Computed values

r²SCAN predicts that silicon at a substitutional copper site at the extrinsic stacking fault on the (111) plane in cubic Cu (copper) (Fm-3m) (remark: not checked against measurements) has a segregation energy at the site closest to the fault plane (negative = bound) of -0.091 eV.
rev-vdW-DF2//r2SCAN+rVV10 gives the reaction O-H* + Hf(OtBu)4 → O-Hf(OtBu)3* + tBuOH (Hf(OtBu)4 = tetrakis(tert-butoxo)hafnium) at a full inhibitor layer of butylphosphonic acid (bound by BuPO3H2 + OH* → PC4H10O3* + H2O; 3.4 per nm²) on amorphous SiO2 film surface with an areal OH density of 4.1/nm² (1.45 nm² supercell) (remark: not checked against measurements; from a constrained structure, not a true saddle; one patch of a glass that a learned potential made; other bonds change too; the slab has a lower form) a TS energy relative to separated reactants of 6.47 eV.
PBE0-D3(BJ)/SMD//B3LYP-D4 with no outer waters and a literature proton hydration energy gives the proton dissociation step [Ru(C5H7O2)(H2O)4]^2+ <=> [Ru(C5H7O2)(OH)(H2O)3]^+ + H^+ in water (ligand, in any protonation state: acetylacetonate) (remark: the same calculation in ωB97M-V/SMD missed its lab check; the method's mean absolute error on like measurements is 4.1 log units) an acidity constant pK_a at 25 °C of 2.7.
rev-vdW-DF2 gives Rh(CH2CHCH2)(CO)2* → Rh(CH2CHCH2)(CO)* + CO* over the Si-terminated (011) facet of RhSi (MnP-type structure, b < a < c) (remark: this method missed its lab check) an E_TS − E_IS, with the adsorbed reactant as initial state of 0.50 eV and a transition-state energy relative to the gas-phase reactant of -2.33 eV.
HSE06 on r2SCAN geometries predicts that a Zn atom (bonded to 4 O at 1.96 to 2.05 Å) (the lower in coupling of 2 such) in amorphous In-Ga-Zn-O (In:Ga:Zn = 2:1:3) (undefected host, quenched structure no. 2) (remark: such values missed their lab check; a learned potential made the glass) has a ⁶⁷Zn quadrupolar coupling constant C_Q of -19.6 MHz.
r2SCAN+rVV10 predicts that antipolar orthorhombic (Pbca) ZrO2 with Si on 6.25% of the cation sites (clamped to the polar phase's (001) plane at 0% biaxial strain, in its own lowest orientation, one quasi-random Zr30Si2O64 cell) (remark: not checked against measurements) has a smallest pseudocubic lattice constant of 5.049 Å, an intermediate axis length of the pseudocubic unit cell of 5.059 Å and a long-axis lattice parameter of the pseudocubic cell of 5.306 Å.
LAK on r2SCAN geometries gives an O atom (bonded to 2 In and 2 Ga at 1.85 to 2.39 Å) in a-InGaZnO4 obtained at a quenching rate of 3 K ps⁻¹ (undefected host, quenched structure no. 3) (remark: such values missed their lab check; a learned potential made the glass; the sign means little, as η is near 1) a ¹⁷O NMR quadrupolar coupling parameter C_Q of 3.06 MHz.
r²SCAN gives Ti at the (10-11)[1-210] symmetric tilt grain boundary in hcp Ru (substituting for Ru, 2.53 solute atoms per nm²) a nearest-neighbor Ti-Ru distance (shortest) of 2.63 Å, a net Bader charge of the Ti solute atom of 1.46 e and a normal expansion relative to the clean grain boundary of 0.03 Å.
transition-state theory on rev-vdW-DF2//r2SCAN+rVV10 gives the reaction O-[C5H13O2Si]* + Ru(EtCp)2 → O-Ru(EtCp)* + [C5H13O2Si]EtCp (Ru(EtCp)2 = bis(ethylcyclopentadienyl)ruthenium) at a full inhibitor layer of trimethoxy(propyl)silane (bound by Si(nPr)(OMe)3 + H* → SiC5H13O2* + CH4O; 1.6 per nm²) on amorphous Ta2O5 film surface with an areal OH density of 4.7/nm² (cell footprint 1.27 nm², gas pressure set to 10 Pa) (remark: not checked against measurements; a higher saddle may lie on the way; from a constrained structure, not a true saddle; one patch of a glass that a learned potential made; the products lie above the transition state; the slab has a lower form; with estimated vibrations) a lg(k/s⁻¹) for the reaction starting from the adsorbed state, 250 °C of -28.5.
r2SCAN with semicore states gives an O atom (bonded to 1 Ga and 3 Zn at 1.84 to 2.04 Å) in amorphous In-Ga-Zn-O (In:Ga:Zn = 1:3:6) (undefected host, quenched structure no. 1) (remark: such values missed their lab check; a learned potential made the glass) a ¹⁷O NMR quadrupolar coupling parameter C_Q of -2.27 MHz.
ωB97X-D3(BJ) gives gaseous HfOCl⁻ (singlet, anion of: chlorooxohafnium) a net atomic charge of hafnium in the Hirshfeld scheme of -0.05 e, a net atomic charge of oxygen in the Hirshfeld scheme of -0.58 e and a net atomic charge of chlorine in the Hirshfeld scheme of -0.37 e.
HISS gives an interstitial O2 molecule in 3:2:1 amorphous In-Ga-Zn oxide (ratio In:Ga:Zn) (void-edge site that at charge 0 holds triplet O2 bound end-on to In, O–In = 2.63 Å, distal O not bonded to a metal) (remark: a learned potential made the glass; not checked against measurements, and a related check on crystals missed; one site in one model) a transition level ε(0/2-) measured down from the CBM of 1.10 eV, a transition level ε(0/1-) measured down from the CBM of 1.61 eV and a transition level ε(1-/2-) measured down from the CBM of 0.58 eV.
r2SCAN+rVV10//rev-vdW-DF2 gives I–H bond scission in adsorbed HI on Rh(111) with an I precoverage of 6.0 × 10^14 cm⁻² (surface cell area 1.01 nm²) (remark: the same calculation in rev-vdW-DF2 missed its lab check on clean surfaces' barriers; any barrier to entering the layer is left out; the saddle is mainly another motion than the bond's breaking; the slab's lower magnetic state isn't used) a transition-state energy relative to the gas-phase reactant of -0.53 eV.
r2SCAN molecular dynamics gives one impact of a neutral 15 eV Ar atom on bare (-111)-oriented monoclinic HfO2 surface (incident along the normal, aimed at a point 0.1 Å from the highest Hf atom, on a line that passes 1.69 Å from O at the top and 0.10 Å from Hf 0.9 Å below the top, slab at 0 K, depths below the host's highest atom, negative above it) (remark: one trajectory, not a mean) a kinetic energy carried by the projectile 51.3 fs into the trajectory of 6.54 eV, a kinetic energy carried by the projectile 62.6 fs into the trajectory of 7.24 eV and a kinetic energy carried by the projectile 73.5 fs into the trajectory of 7.31 eV.
HSE06 gives a vacancy on the Si sublattice in zinc-blende Si0.5Ge0.5 (F-43m) (an ordered alloy, charge -1, spin 3/2, about Td symmetry, nucleus: Ge with 4 Si at 2.40 to 2.41 Å, 4.07 Å from the atom with the most spin, mean of 12 alike) (remark: the isotropic part lacks core polarization) a smallest-magnitude principal value of the ⁷³Ge hyperfine tensor of -2.59 MHz, an intermediate-magnitude principal value of the ⁷³Ge hyperfine tensor of -2.66 MHz and a ⁷³Ge A-tensor eigenvalue of largest magnitude of -4.59 MHz.
HISS predicts that a Ga dangling bond (backed by three N) near the interface of Si3N4 on the polar faces of Al0.25Ga0.75N (0.6 Å into the Al0.25Ga0.75N from interface 1, the metal face, (0001), of Al0.25Ga0.75N against Si3N4, total charge 0, reaction: Ga-H + HF → Ga-F + H2) (remark: one path at one site in one model; the bonds that change differ from those named; the start was held apart, and is no minimum; a doubtful saddle; no saddle lies above both ends; not checked against measurements) has a barrier for the forward reaction of 0.00 eV.
r²SCAN gives Mo substituting for Si in 4H-silicon carbide (at the k site of Si, total magnetic moment 1 μ_B for q = +1 and 2 μ_B for q = 0) (remark: such energies were too low in their lab check) a vertical emission energy for radiative electron capture at charge state +1 of 1.42 eV, an optical ionization energy (vertical) for electron detrapping from charge 0 of 2.04 eV, a vertical emission energy for radiative hole capture at charge state 0 of 0.57 eV and a vertical absorption energy for exciting a valence band electron to the defect at charge +1 of 1.18 eV.
B2GP-PLYP-D3(BJ)//ωB97X-D3(BJ) gives gaseous ZnEt(NiPr2) (name: (diisopropylamido)(ethyl)zinc) (remark: not checked against measurements) a VIE of 7.24 eV and an adiabatic ionization potential of 6.98 eV.
PBE0-D3(BJ)/SMD//B3LYP-D4 gives the H3PO4 + Si(OSiH3)3(NHSiH3) reaction leading to SiH3(NH2) + Si(OSiH3)3(OP(O)(OH)2) in an aqueous medium (undissociated species, c = 1 mol/L, pure H2O as implicit solvent only) (remark: checked against only a few measurements) a reaction Gibbs energy Δ_rG at 25 °C of -24.5 kJ/mol.
r²SCAN gives P substituting for Ni in cubic NiAl (nickel monoaluminide) (Pm-3m) (remark: not checked against measurements) a relative formation energy of P (most stable site = 0) under extreme Ni-rich conditions, at which a native defect forms at no energy cost of 2.36 eV, a relative formation energy of P (most stable site = 0) under extreme Al-rich conditions, at which a native defect forms at no energy cost of 0.31 eV and a formation energy above that of the most favorable P site, for chemical potentials at the middle of their allowed range of 1.34 eV.
GGA-PBEsol gives wurtzite GaN with Zn on 8.33% of the cation sites and O on 8.33% of the anion sites (stress-free, one quasi-random Ga44Zn4N44O4 cell) (remark: not checked against measurements) a static k value perpendicular to the c-axis at fixed strain of 10.27 and a static dielectric constant along c at fixed strain of 11.38.
r2SCAN molecular dynamics predicts that the recoil ejection of F from the surface of dimerized Si(100) (2×1) carrying 3.4 F atoms/nm² on former OH sites of an adlayer of one OH and one H per dimer, with all OH lined up on one side of the row (outermost F atom with 1 F-Si bond to the surface, 6.816 eV recoil along the outward surface normal, 1.18 nm² cell, 0 K, single trajectory) has a force on F at 6.76 fs (positive back toward the surface) of 3.90 eV/Å, a force on F at 14.86 fs (positive back toward the surface) of 3.04 eV/Å, a force on F at 23.86 fs (positive back toward the surface) of 2.24 eV/Å, a force on F at 35.86 fs (positive back toward the surface) of 1.18 eV/Å, a force on F at 50.86 fs (positive back toward the surface) of 0.57 eV/Å and a force on F at 67.36 fs (positive back toward the surface) of 0.28 eV/Å.
harmonic transition-state theory on optB88-vdW//rev-vdW-DF2 gives SiHF2(a) → SiHF(a) + F(a) on the Ir(111) facet (remark: the same calculation in rev-vdW-DF2 missed its lab check on barriers) a lg(k_fwd/s⁻¹) at 200 °C of -1.9, a lg(k_fwd/s⁻¹) at 300 °C of 0.5, a lg(k_fwd/s⁻¹) at 400 °C of 2.3 and a common logarithm of the rate constant of the back reaction in s⁻¹ per site, at 300 °C and unit coverages of 10.1.
r2SCAN+rVV10 predicts that the reaction Mo(MeCp)(CO)2(NO) → C8H6MoNO3* + H* (by C-H scission; Mo(MeCp)(CO)2(NO) = dicarbonyl(methylcyclopentadienyl)(nitrosyl)molybdenum) on Cu native-oxide surrogate, Cu2O(100) with 5.6 bridging OH per square nanometer (1.43 nm² supercell) has an atoms-in-molecules (AIM) charge of the reacting Cu atom at the transition state of 0.58 e, an atoms-in-molecules (AIM) charge of the reacting O atom at the transition state of -1.21 e, an atoms-in-molecules (AIM) charge of the reacting C atom at the transition state of -0.45 e and an atoms-in-molecules (AIM) charge of the reacting H atom at the transition state of 0.58 e.
GGA-PBEsol gives Al at a substitutional site in fcc nickel a solute local moment of 0.0 μB and a difference in total spin moment between the defective and perfect supercells, M(defect) − M(perfect) of -2.6 μB.
RPBE at r2SCAN's lattice predicts that P on Si's site next to Ti on Si's site in beta-Si3N4 (P63/m) (charge 0, C1 symmetry) has a smallest bond length r(P–N) at the defect centre of 1.591 Å.
DD-PBE0 gives substitutional F on the O site in amorphous In-Ga-O (In:Ga = 2:1) (oxygen position formerly bound to one gallium (1.90 Å) and two indium atoms (2.03, 2.18 Å)) (remark: a learned potential made the glass; not checked against measurements; one site in one model; includes a lasting rearrangement of the glass) a transition level ε(1+/1-) measured down from the CBM of -0.58 eV.
HSE06 on r2SCAN geometries gives antimony interstitial in amorphous Al2O3 (mean of per-cell minimum-energy sites) (remark: not checked against measurements; a learned potential made the glass; charge or spin leaves the guest in some cells; an electronic state is unsure) a transition level ε(4+/3+) measured from the VBM of 0.39 eV.
RPBE//r2SCAN+rVV10 predicts that the reaction CH3* → CH3(g) (desorption of a radical) at a surface N adatom on otherwise H-covered GaN(0001)-2×2 with N adatoms (a neighbouring Ga bears H, 1.05 nm² cell) (remark: not checked against measurements) has an E_desorption of 3.55 eV.
r2SCAN+rVV10 gives the reaction Si-CH3 + NH3 → Si-NH2 + CH4 of one molecule with one Si-CH3 bond in methylated silica glass (SiCOH) with three Si atoms for every two methyl groups (simulation cell Si27C18O45H54) (attack on Si bonded to 3 O and 1 C, cleaving one typical 1.83 Å bond to C that carries 3 H and 1 Si, at 108°, 111° and 113° to that bond) (remark: this method missed its lab check on reaction energies; the glass is a bond-switching model) a free energy change of the reaction at 25 °C with the by-product evolved as gas and every gaseous species at 1 bar of -0.76 eV, a free energy change of the reaction at 400 °C with the by-product evolved as gas and every gaseous species at 1 bar of -0.72 eV and a free energy change of the reaction at 900 °C with the by-product evolved as gas and every gaseous species at 1 bar of -0.66 eV.
scalar-relativistic r2SCAN predicts that the P + Rh system (two neutral atoms in free space) (lowest-lying state found, taken as positive with the positive pole at Rh) has a μ(R = 0.5 Å) of 0.21 D, a μ(R = 0.6 Å) of 4.08 D, a μ(R = 0.7 Å) of 1.91 D, a μ(R = 0.8 Å) of 2.04 D, a μ(R = 0.9 Å) of 3.95 D and a μ(R = 1 Å) of 3.09 D.
r2SCAN+rVV10//rev-vdW-DF2 predicts that solid C16H48O2Si8 (SMILES C[Si](C)(C)O[Si]1(C)[Si](C)(C)[Si](C)(C)[Si](C)(O[Si](C)(C)C)[Si](C)(C)[Si]1(C)C) (molecular solid, P21/c, 2 f.u. per primitive cell) (remark: the same calculation in rev-vdW-DF2 missed its lab check on differences between like compounds) has an E_sub (no ZPE or thermal corrections) of 131.9 kJ/mol and an enthalpy of sublimation at 298 K, estimated as the static sublimation energy minus 2RT of 126.9 kJ/mol.